Computed values

crystal  space group  system  method  remark  result
In7PAs4Sb2  R3m, rhombohedral  neutral vacant arsenic site (site 3 of 4), periodic cell with 42 atoms  r2SCAN meta-GGA  -  theoretical gap between filled and empty levels 0.000 eV
ordered Mg0.5Hg0.5Se  P1, triclinic  antimony-on-mercury substitution (site 1 of 2), substituted fraction x = 1/8  r²SCAN+SOC  doubtful: it includes the strain energy of another functional's geometry  substitution energy 1.41 eV
MnNi5  Cmmm  (010) surface, 5.2 Å film  DFT (PBEsol)  -  work function 4.84 eV
CdCaPH  P63mc, hexagonal  neutral vacant hydrogen site, periodic cell with 32 atoms  r2SCAN meta-GGA  -  theoretical widest gap near the Fermi level 0.335 eV; theoretical gap between filled and empty levels 0.116 eV
GaW3  Pm-3n, cubic  lead-on-gallium substitution, substituted fraction x = 1/8  SevenNet-0 (machine-learned potential)  -  substitution energy 2.59 eV
Mo2NbSe6  Cm, monoclinic  two-dimensional crystal, number of layers: 1  HSE06+D3(BJ)  -  work function 5.59 eV
Al4In4PNAs6  I-42m, tetragonal  -  r2SCAN meta-GGA  -  density 4.710 g/cm³; mean distance to the nearest neighbour 2.390 Å; lattice constant a 5.722 Å; lattice constant c 22.87 Å; mean distance from P to its 4 nearest neighbours 2.575 Å; mean distance from N to its 4 nearest neighbours 2.227 Å
Ga3Al5Sb4As4  Cm, monoclinic  -  HSE06 hybrid DFT  -  theoretical band gap 0.70 eV